Simulation summary

## clean Co(0001), ordered monolayer of the amine C10H6F17N (R-NH2 → RNH2*, R = 1H,1H,2H,2H-perfluorodecyl), 2-molecule cell, 3.81 molecules/nm²
rev-vdW-DF2 results
remark: not checked against measurements; uncertain by about 0.2 μB
spin moment change Δm$_{s}$ of the FM slab on coating: -0.4 μB per molecule

## bare Ni(111), ordered monolayer of the thiol C18H38S (R-SH → RS* + ½ H2, R = octadecyl), 5.5 molecules per nm², 2 per cell
r2SCAN+rVV10 on rev-vdW-DF2 geometries results
remark: not checked against measurements; uncertain by about 0.2 μB
spin moment change Δm$_{s}$ of the FM slab on coating: -0.4 μB per molecule